Computed values

- Nb-Ni-Pd compound NbNiPd [Cmcm, no. 63]: DFT (r2SCAN) reflectivity at 450 nm 57 %, reflectivity at 550 nm 57 %, reflectivity at 633 nm 56 %, reflectivity at 650 nm 56 %